Calculated properties

[HISS] PdNb2Te4Se2 [Cm] (remark: doubtful: it includes the strain energy of another functional's geometry): energy of mixing from PdNb2Se6 and PdNb2Te6 in the C2/m structure = 3.902 meV/atom
[N12] Ba3Al2Sn3 [P21/m], neutral Ba vacancy (12-fold site), 32-atom cell: net spin moment of the cell = 0.029 μB, largest spin moment on one atom = 0.001 μB
[r2SCAN+SOC] enargite-type Cu₃SbS₄, Si dopant on a Cu site (Si_Cu) (site 1 of 2), 1 of 12 replaced: density of states within about 0.4 eV of the Fermi level = 0.430 states/eV per atom
[SCAN+rVV10] Cd₂Hg₂SSe₃ [Amm2, #38]: formation energy = -0.43 eV/atom
[HSE] (100)-oriented Mg₂Ir₂Si surface [P4/mbm, #127], slab thickness = 6.1 Å (remark: doubtful: it includes the strain energy of another functional's geometry): surface energy = 2.00 J/m2
[r²SCAN] InGeS₃, neutral In vacancy (V_In) in a sheet, 30-atom host supercell: calculated widest gap near the Fermi level = 0.841 eV, calculated gap between filled and empty levels = 0.000 eV
[r2SCAN0] HfTiPtS6 [P3m1], Se substituting for S (site 6 of 6), 1 in 24: calculated widest gap near the Fermi level = 1.703 eV, calculated gap between filled and empty levels = 1.703 eV
[SevenNet-l3i5 (machine-learned potential)] (010)-oriented MgIn₃Sn₂ surface [Cmmm, #65], slab thickness = 7.1 Å: surface energy = 0.31 J/m2
[r2SCAN+rVV10] gallium dibromide, (001)-oriented slab, thickness of about 10 Å, with substitution of the outermost Br by Cl: ionization potential = 7.13 eV
[r²SCAN] KGaPH [P3m1, #156]: formation energy = -0.50 eV/atom
[SCAN+rVV10] Ca4Cu [Cc], Ag substituting for Cu, 1 in 6: density of states within about 0.4 eV of the Fermi level = 0.889 states/eV per atom
[GGA-PBEsol] Rh₂AgGa₂ [P4/mbm, #127]: elastic constant C33 = 294.0 GPa, elastic constant C44 = 73.15 GPa, Poisson's ratio (Hill average) = 0.355, longitudinal speed of sound in a polycrystal = 4.936 km/s, transverse speed of sound in a polycrystal = 2.343 km/s, elastic Debye temperature = 321.5 K
[r²SCAN] Ir₄Zn₃Si [I4/mmm, #139], neutral interstitial O (Oᵢ), 32-atom host supercell: density of states within about 0.4 eV of the Fermi level = 0.295 states/eV per atom
[HSE] K2Li2SnTe4, (110) film, about 9 Å thick (on the ordered crystal's own axes): calculated smallest direct gap = 2.233 eV
[MACE-MPA-0 (machine-learned potential)] Sc2Pd8Zn2InGa3 [Immm] (remark: doubtful: it relaxed to a cell whose proportions differ from the given one's by over 8%): bulk modulus = 117 GPa
[r²SCAN] (112̄0)-oriented YCuSi surface [P6̄m2, #187], slab thickness = 12.2 Å: mean distance to the nearest neighbour = 2.521 Å, distance between the film's outermost nuclei = 10.08 Å, shortest distance between two atoms = 2.284 Å